Calculated properties

Crystal  Space group  Method  Remark  Magnetic moment [Bohr magnetons per atom]
rhombohedral LiNbO3  R3c  DFT-r2SCAN  -  0.0
tetragonal MgTaRh2  P4/mmm  DFT-r2SCAN  -  0.0
orthorhombic Pb23HgO24  Amm2  r2SCAN+rVV10  -  0.0
KNd2CuS4  Cmcm  DFT-HSE06  4f moments left out  0.0
RbNbO3  P-1  DFT-r2SCAN  -  0.0
cubic Mg3HgSe4  P-43m  DFT-r2SCAN  -  0.0
tetragonal ZrAgZn  P4/nmm  DFT-r2SCAN  -  0.0
InGeTe3  P-31m  rev-vdW-DF2  -  0.0
trigonal Ge3SeS2  P3m1  rev-vdW-DF2  -  0.0
orthorhombic Al7Ta16AsO48  Fmmm  DFT-r2SCAN  -  0.0
ferberite (FeWO4)  -  r2SCAN+rVV10  -  0.0
monoclinic AgAlTeSe  Cc  r2SCAN+rVV10  -  0.0
monoclinic BaBi2O4  C2/c  DFT-r2SCAN  -  0.0
tetragonal K2ZnSiTe4  I-42m  DFT-HSE06  -  0.0
tetragonal CdZn4Se5  I-4m2  r2SCAN+rVV10  -  0.0
cubic Nb4Al2C  Fd-3m  DFT-r2SCAN  -  0.0
trigonal MgSnTeO6  P-31c  DFT-r2SCAN  -  0.0
CaLaGe2  Amm2  DFT-r2SCAN  -  0.0
CaRu2O6  P-31m  DFT-r2SCAN  -  0.0
monoclinic SbAs2Se6  C2/c  DFT-r2SCAN  -  0.0
layered antiperovskite Li7O2Br3  -  DFT-r2SCAN  -  0.0
tetragonal Cr3Si4  I4/mmm  DFT-r2SCAN  -  0.0
cubic Sc3ZnO  Pm-3m  r2SCAN+rVV10  -  0.0
BaMg12  I4/mmm  r2SCAN+rVV10  -  0.0
rhombohedral AgAsSe2  R-3m  DFT-r2SCAN  -  0.0
triclinic Fe11O12  P-1  r2SCAN+U+rVV10  -  0.0
tetragonal CaCu4Al8  I4/mmm  DFT-r2SCAN  -  0.0
orthorhombic ZrFeGe2  Pbam  DFT-r2SCAN  -  0.0
double perovskite Sr2CaTeO6  -  r2SCAN+rVV10  -  0.0
Mg2InSbN4  Pc  r2SCAN+rVV10  -  0.0
monoclinic La6As5Te  C2/m  r2SCAN+rVV10  -  0.0
tetragonal LiMgNbO4  P4322  DFT-r2SCAN  -  0.0